With DFT (r2SCAN), we obtain for P_Ni at the Σ5 (310)[001] STGB of CsCl-type NiAl (substituting on the most open Ni site, one solute atom per 0.78 nm²) (remark: not checked against measurements; the solute relaxes over 1 Å off that site) a solute binding energy relative to a substitutional site in bulk NiAl, negative if bound of -1.90 eV.